Calculated properties

BaSrZr₂O₆ (P4/mmm, tetragonal); PBE; formation energy: -3.28 eV per atom
Na₂Li₂TeSe (R3m, rhombohedral); r²SCAN; formation energy: -1.18 eV per atom
Ru₂FeSi (Fm3̄m, cubic); PBE; formation energy: -0.35 eV per atom
hafnium(IV) silicate (F4̄3m, cubic); PBEsol (remark: doubtful: it includes the strain energy of another functional's geometry); formation energy: -2.98 eV per atom [observed: HfSiO4 (hafnon (zircon structure), I41/amd): formation enthalpy = -2050.6 kJ/mol (298 K, drop solution calorimetry)]
PbGeCSe (R3m, rhombohedral); rev-vdW-DF2; formation energy: 0.35 eV per atom
In₂Ga₂P₃As (R3m, rhombohedral); PBEsol; formation energy: -0.25 eV per atom
FeCo₂Au₄ (R3̄m, rhombohedral); PET-OMat-S (machine-learned potential); formation energy: 0.25 eV per atom
GeSi3 (Fmm2); PET-MAD-S 1.6 (machine-learned potential); formation energy: 0.12 eV per atom
lanthanum aluminium oxide (P3m1, trigonal); LDA; formation energy: -3.07 eV per atom [observed: La2Al2O6 (R-3c): formation enthalpy = -3588 kJ/mol (298 K)]
In₂AlN₃ (R3, rhombohedral); SevenNet-l3i5 (machine-learned potential); formation energy: -0.38 eV per atom
CoNi3Ge4 (Pm); r²SCAN (remark: doubtful: it includes the strain energy of another functional's geometry); formation energy: -0.24 eV per atom
In₂AuSb₃ (Cm, monoclinic), Cm order; LAK (remark: doubtful: it includes the strain energy of another functional's geometry); formation energy: -0.12 eV per atom